DFT results

## Cu2LaO4Y (space group P-3m1)
SevenNet-l3i5+D3(BJ) (machine-learned potential) results
bulk modulus: 110 GPa

## BaCl6Si (space group Fm-3m)
PBEsol results
bulk modulus: 24 GPa

## Se6SnTaTi (space group P3m1)
rVV10 results
bulk modulus: 38 GPa

## S5Se3Zr4 (space group Cm)
rVV10 results
bulk modulus: 37 GPa

## LaAgNiZn (space group R3m)
PET-OMat-S (machine-learned potential) results
bulk modulus: 69 GPa

## HfO6Si2 (space group Cm)
MACE-MPA-0 (machine-learned potential) results
bulk modulus: 182 GPa

## Al2CHf4N (space group P-3m1)
PBEsol results
bulk modulus: 154 GPa

## GePtY (space group P6_3mc)
HSE06 results
remark: doubtful
bulk modulus: 114 GPa

## InGaSe2 (space group C2/c)
PBEsol results
bulk modulus: 21 GPa

## MgPb2S2Se (space group I4/mmm)
PET-MAD-S 1.6 (machine-learned potential) results
bulk modulus: 50 GPa

## Sr2FeO2Cl2 (space group I4/mmm)
SevenNet-l3i5 (machine-learned potential) results
bulk modulus: 51 GPa

## CsCdAs (space group P4/nmm)
PBEsol results
bulk modulus: 21 GPa

## Na2AgScCl6 (space group R-3)
BEEF-vdW results
bulk modulus: 26 GPa

## AlBP2 (space group Cm)
PBEsol results
bulk modulus: 113 GPa

## Cl5ISnZr (space group P1)
r2SCAN results
bulk modulus: 11 GPa

## GaAl2N3 (space group Imm2)
r2SCAN results
bulk modulus: 207 GPa